Simulation summary

hydroxylated α-Al2O3(0001), with 15.3 bridging OH per nm², Si atom (in a molecule with no bond to the surface; bonded to O and 3 C) of intact adsorbed SiMe3(OMe), coverage 0.73 per nm² by HSE06 ΔSCF on r2SCAN+rVV10 geometries (remark: not checked against measurements) → core-level Si 2p3/2 binding-energy shift (relative to Si bonded to O and 3 C in gaseous SiMe3(OMe)) -0.55 eV
reaction IrCl(CO)3* → IrCl(CO)2* + CO* on Si-terminated IrSi(011) (axes b < a < c) precovered with 7.6 Cl per nm², slab cell with a surface area of 1.57 nm² by rev-vdW-DF2 (remark: this method missed its lab check on clean surfaces' barriers; the layer rearranges into a higher form than its reference, and a lower one may exist) → ETS − E(gas-phase reactant) -0.28 eV, ΔETS relative to the clean surface (gas-phase reference for both) 2.64 eV
Al on Hf's site near the interface of amorphous HfO2 on amorphous InGaZn4O7, 1.0 Å into the amorphous HfO2 from interface 1, at a site bonded to 5 O by HISS (remark: one site in one model; a metastable level in HSE06; involves a charge at which the stack's own anions bond to each other; not converged with the cell's size; the same calculation in HSE06 missed its lab check) → trap energy ET − EV for the +1/0 transition, with respect to the a-InGaZn4O7 valence band 2.31 eV
In-Ga-Zn oxide (amorphous, 1:4:1 metal atomic ratio), O atom (bonded to 1 In and 2 Ga; 3.86 Å from the defect) at interstitial H (charge -1; as H on metal; nearest metals Ga at 1.8 Å, In at 1.9 Å, Ga at 2.8 Å, Ga at 3.0 Å and Zn at 3.2 Å) by r²SCAN (remark: not checked against measurements; a learned potential made the glass; usually not the lowest form at this charge; without the cell's charged background, about 0.2 eV higher per unit of positive charge; with the core hole its sign may differ) → O 1s binding energy shift in the initial-state approximation, relative to the O mean in the pristine film -0.29 eV, ΔEB(O 1s, initial state) with respect to the same site in the defect-free cell -0.09 eV
In-Ga-Zn oxide (amorphous, 1:1:2 metal atomic ratio), O atom (of a hydroxyl; neighbours Ga at 1.87 Å (which has 4 O), Zn at 1.94 Å (4 O); H at 1.002 Å; 1.0 Å from the defect) at interstitial H (charge -1; as a hydroxyl; nearest metals Ga at 2.3 Å, Zn at 2.4 Å, In at 3.0 Å, Ga at 3.1 Å and In at 3.1 Å) by r2SCAN ΔSCF (remark: a learned potential made the glass; it may ionize in a larger cell; metals trap two of the electrons, and in HSE06 such forms are almost never as stable as charge +1; without the cell's charged background, about 0.2 eV higher per unit of positive charge) → O 1s core-level binding energy shift relative to the O average in the defect-free film 1.13 eV
Mo(CO)6 on an isolated monolayer of WS2, associative (non-dissociative) adsorption at 0.72 nm⁻² by r2SCAN+rVV10 → net Bader charge of the adsorbate -0.02 e, ΔE_vac on adsorption -0.03 eV
outward diffusion of S at the Si-terminated tetragonal MoSi2(112) surface, 1.2 S atoms/nm², from its most stable site up to 2.15 Å deep to that on the surface by r2SCAN+rVV10 on rescaled rev-vdW-DF2 geometries (remark: not checked against measurements; metastable, as a structure with a displaced host atom lies over 1 eV lower; the saddle leads to a state with a displaced host atom; not the effective barrier, as the route passes a lower minimum that would trap the atom) → saddle-point energy relative to the initial site, ZPE not included 0.26 eV
adsorbed HCOOH on rutile TiO2(110) after fluorination to 5.2 terminal plus 5.2 bridging F per nm², associative (non-dissociative) adsorption at 0.87 nm⁻² by r2SCAN+rVV10 (remark: the surface is metastable, as it has a lower form) → d_min(O_ads-Ti_surf) 2.15 Å, shortest hydrogen bond donated by the adsorbate's O-H group, H···F distance 1.56 Å, largest change in carbon-oxygen bond length on adsorption -0.056 Å, largest change in oxygen-hydrogen bond length on adsorption 0.028 Å, largest change in carbon-hydrogen bond length on adsorption -0.005 Å
a-In-Zn-O (cation ratio In:Zn = 1:5), In atom (bonded to 5 O; 2.72 Å from the defect) at two interstitial H from a split H2 (charge 0; as one H on metal and a hydroxyl; the metals nearest to either H are Zn at 1.6 Å, Zn at 2.4 Å, Zn at 2.5 Å, In at 2.6 Å and In at 2.7 Å) by HSE06 on r2SCAN geometries (remark: such values missed their lab check, which had only other elements; a learned potential made the glass; includes a lasting rearrangement of the glass) → ¹¹⁵In NQCC (C_Q) -158 MHz
the reaction Ru(cyclo[CH2CHCHCHCHCH])* → Ru* + cyclo[CH2CHCHCHCHCH]* on Al/Ru-terminated RuAl(110) by optB88-vdW//rev-vdW-DF2 (remark: this method puts whole depositions too far uphill; an adsorbate's ring lies on the surface, and has nearly left its metal) → ΔE_rxn (species adsorbed separately) 0.38 eV
an In vacancy near the interface of Al2O3 on In-terminated InP(001), 0.2 Å into the InP from interface 1, the upper cation-terminated (001) face of InP against Al2O3, at a site bonded to 3 O + 2 P by HSE06 (remark: one site in one model; a metastable level; includes a wider rearrangement of the stack; not converged with the cell's size; this method missed its lab check) → 0/-1 trap level above the InP valence band edge 0.99 eV, Ec − E(0/-1), InP 0.33 eV, trap energy ET − EV for the 0/-1 transition, with respect to the a-Al2O3 valence band 2.71 eV, (0/-1) charge transition level below the CBM of amorphous Al2O3 2.73 eV
the reaction Ir(CH2CHCHCH2)(Cp)* → Ir(Cp)* + CH2CHCHCH2* on Ir(100) by r2SCAN+rVV10//rev-vdW-DF2 (remark: this method puts whole depositions too far uphill) → ΔE_rxn (species adsorbed separately) -4.58 eV
InGaZnO4 with an amorphous structure, In atom (with a share of the trapped electrons; neighbours O at 2.13, 2.20, 2.24, 2.25 and 2.36 Å; nearest metal Ga at 2.97 Å; 2.1 Å from the defect) at an O vacancy with one H 2.4 Å away (charge -1; as H on metal; the missing O was bonded to 3 In and 1 Ga; the metals nearest to the vacant site are Ga at 1.4 Å, In at 1.9 Å, In at 2.1 Å, In at 2.5 Å and Ga at 3.4 Å) by HSE06 on r2SCAN geometries (remark: such values missed their lab check, which had only other elements; a learned potential made the glass; it may ionize in a larger cell; metals trap two of the electrons, and in HSE06 such forms are almost never as stable as charge +1) → ¹¹⁵In NQCC (C_Q) 160 MHz, EFG tensor asymmetry 0.68
interstitially incorporated Al in amorphous Ti38B25N37, initially placed in the largest voids and relaxed, averaged over sites by RPBE on r2SCAN geometries (remark: not checked against measurements; a learned potential made the glass) → heat of solution relative to bulk Al 0.18 eV
copper (space group No. 225), suspended (110)-oriented film, 1.14 nm in thickness,, slab of 9 atomic layers, ordered N adlayer (5.5 atoms/nm²) on the top surface by r²SCAN (remark: the adsorbed layer is unstable against desorbing as molecules) → separation of atomic planes 1 and 2 from the top after relaxation 1.241 Å, separation of atomic planes 2 and 3 from the top after relaxation 1.331 Å, separation of atomic planes 3 and 4 from the top after relaxation 1.249 Å
Bi substituted at the Zr position in non-crystalline Ru50Zr50, mean of the per-site values by RPBE on r2SCAN geometries (remark: the same calculation in r2SCAN missed its lab check; a learned potential made the glass; only 1 site gave a value; sites were chosen for an easy hop of the host's atom) → difference in vacancy-mediated diffusion activation energy from Zr self-diffusion, taken as barrier difference less vacancy binding energy -0.41 eV
a-Ga-Zn-O (cation ratio Ga:Zn = 2:1), Zn atom (bonded to 5 O; to 4 O without the defect; 3.34 Å from the defect) at an O vacancy with one H 3.6 Å away (charge -1; as H on metal; the missing O was bonded to 2 Ga and 1 Zn; the metals nearest to the vacant site are Ga at 1.5 Å, Ga at 1.6 Å, Zn at 2.1 Å, Ga at 3.2 Å and Ga at 3.2 Å) by r²SCAN (remark: not checked against measurements; a learned potential made the glass; metals trap two of the electrons; includes a lasting rearrangement of the glass; without the cell's charged background, about 0.2 eV higher per unit of positive charge; with the core hole its sign may differ) → Zn 1s binding energy shift in the initial-state approximation, relative to the Zn mean in the pristine film -0.27 eV, ΔEB(Zn 1s, initial state) with respect to the same site in the defect-free cell 0.31 eV
tungsten(VI) oxide (space group No. 14), Au_i by r²SCAN (remark: this charge state isn't settled) → minimum Au–O interatomic distance in charge state +4 2.02 Å, minimum Au–O interatomic distance in charge state +3 1.95 Å, minimum Au–O interatomic distance in charge state +1 2.26 Å
Se on Si's site near the interface of pseudomorphic Si0.75Ge0.25 on Si(001), 2.1 Å into the Si0.75Ge0.25 from interface 1, at a site bonded to 4 Si, Fermi level at the VBM of Si0.75Ge0.25, against trigonal Se and Si by HISS (remark: one site in one model; not checked against measurements) → E_f (q = +2) 0.46 eV, E_f (q = +1) 0.98 eV, E_f (q = 0) 1.90 eV
Si3≡Si• dangling bond near the SiO2/Si(001) interface, model 3, 0.8 Å into the Si from interface 2, total charge 0, reaction: Si• + H2O → Si-OH + H by r²SCAN (remark: one path at one site in one model; the bonds that change differ from those named; the released atom ends up bonded, not free; an end point may not be fully relaxed; the reactants have a lower arrangement; not checked against measurements) → initial-state energy, EIS, with the lone neutral dangling bond and H2O in the gas phase as the energy zero -0.08 eV
Hf0.5Zr0.5O2:Be (Pca2₁, 3.12% cation-site substitution, 1.56% of O sites vacant for charge balance), (001) film with εxx = εyy = -2% in the film plane, one Zr16Hf15BeO63 SQS supercell, all polar units switched together via the tetragonal phase by r2SCAN+rVV10 → cell volume per cation at the saddle point 32.57 Å^3, computed energy band gap (at the transition state) 4.53 eV
fully CH3-capped Si(111) (1:1 ratio of CH3 to top-layer Si), etch step (*Si)3Si(CH3) + HCl(g) → (*Si)3SiCl + CH4(g) (HCl replacing CH3), A_cell = 1.15 nm² by HSE06-D3(BJ)//r2SCAN+rVV10 (remark: its k-points omit Γ, so the gap may be too wide) → lowest unoccupied energy level of the slab relative to vacuum after the reaction step and removal of any gaseous product -2.85 eV
perovskite polymorph of NaTaO3, (110) film at +2% biaxial strain, space group Pna21, pseudocubic axes a ≤ b, single domain at 0 K and fixed strain by LDA (remark: the same calculation in r2SCAN+rVV10 missed its lab check; functionals disagree on how polar it is; the cell is polar, so this may be a frozen ferroelectric's response; the soft mode is very sensitive to the pseudopotentials) → ⟨εs⟩ 390, through-thickness static relative permittivity 98.1, static dielectric tensor component εaa 117, zero-frequency dielectric constant for E ∥ b 117, c-axis static dielectric constant 940
[Ni(HO2)(H2O2)(O2)(H2O)3] dissolved in water, octahedral, quartet, ligand bound by 2 O and 1 OH, protonated at O ×2 and coordinated O; ligand, in any protonation state: peroxide by ωB97M-V/SMD//B3LYP-D4 with 12 explicit outer waters (remark: a ligand is largely a radical, so the oxidation state is only formal) → summed IAO partial charge of the outer waters 0.20 e
the reaction CHCCHCC* → CHCC* + CHC* on Al-terminated NiAl(100) by rev-vdW-DF2 (remark: the barrier may be too low, as DFT didn't follow the whole path) → TS bond distance of the cleaving C–C bond 2.31 Å, modulus of the imaginary harmonic frequency of the transition structure on a rigid slab 234 cm^-1, Bader charge on the adsorbate in the transition state (net) -4.16 e, zero-point energy correction to the forward activation energy -0.07 eV
OsHfGe (space group No. 189) by LAK (remark: not checked against measurements; the lattice has imaginary phonons at 295 K in one or more functionals) → spin-summed Fermi surface area 19.0 Å⁻², Fermi velocity averaged over the Fermi surface 5.75 ×10⁵ m/s, N(EF) 0.392 states/(eV atom)
isolated Cl adatom on clean β-Si3N4(0001) by rev-vdW-DF2 (remark: the same calculation in r2SCAN+rVV10 missed its lab check on barriers; the search for paths was incomplete; the adatom is metastable, as it's lower once it enters or rearranges the surface; it may sink or react before it hops; the surface is metastable, as it has a lower form) → Ed (hopping, easiest direction) 1.893 eV
amorphous-phase CaMgSi2O6, one H2O molecule, saddle point at a single cell's diffusion bottleneck, whose center is 1.51 Å from the closest atom of the guest-free glass, closest contact d(H–O) = 1.24 Å by r2SCAN+rVV10 (remark: a learned potential made the glass; bonds of the glass change; for the intact gas, which may also react with the glass; the gas reacts beyond the saddle; a lower path may be missing) → 7th highest harmonic frequency from the guest-only partial Hessian 570 cm^-1, 8th highest harmonic frequency from the guest-only partial Hessian 480 cm^-1
gaseous TaF5(NCMe), name: (acetonitrile)pentafluorotantalum by binary-encounter-Bethe (BEB) theory on Hartree-Fock orbitals with an ωB97M-V threshold (remark: not checked against measurements; its ionization threshold is unsure) → electron-impact ionization rate constant (Maxwellian EEDF, Te = 2 eV) 2.5e-17 m³/s, electron-impact ionization rate constant (Maxwellian EEDF, Te = 3 eV) 4.6e-16 m³/s
bixbyite indium(III) oxide, Cd_In, charge 0, spin 1/2, on the In site with 6 O at a mean 2.19 Å, about C2 symmetry, nucleus: O with 1 Cd at 2.14 Å and 3 In at 2.19 to 2.24 Å, with the most spin, mean of 2 alike by PBEsol on HSE06 geometries → a_iso(¹⁷O) -16.5 MHz, electron–nuclear dipolar coupling constant T for ¹⁷O (A∥ = A_iso + 2T) -30.3 MHz, ¹⁷O quadrupolar coupling constant CQ -3.81 MHz, Voronoi atomic spin population ρ 0.193 electrons
uncovered W(110) surface, reaction B2H6 → H* + B2H5* (dissociative adsorption), in-plane supercell area 1.13 nm² by RPBE//r2SCAN+rVV10 (remark: r2SCAN+rVV10 missed its lab check on barriers; a higher saddle may lie on the way; a lower path may exist; other bonds change too; the saddle covers only a later part of the step; the saddle covers only part of the step) → backward reaction barrier 0.68 eV
polar orthorhombic (Pca21) HfO2 with Y on 6.25% of the cation sites and compensating vacancies on 1.56% of the O sites, clamped to the polar phase's (001) plane at -2% biaxial strain, in its own lowest orientation, one quasi-random Hf30Y2O63 cell by r2SCAN+rVV10 (remark: not checked against measurements) → shortest pseudocubic lattice parameter 4.934 Å, median of the three pseudocubic lattice parameters 5.140 Å, longest pseudocubic axis 5.267 Å